{"formula": "Ga8O5(BO4)(BO3)3", "sg": "Cm", "xc": "DFT-HSE06", "calculated Eg (direct) [eV]": 4.84, "experimental value": "Ga8O5(BO4)(BO3)3 (C2/m): band gap 4.46 eV (powder, sol-gel synthesis)"}